DFT results

According to r2SCAN meta-GGA, YCrPoO$_{6}$ (P$\bar{3}$1c, no. 163) has a distance to the next valence band of its spin of 0.00 eV.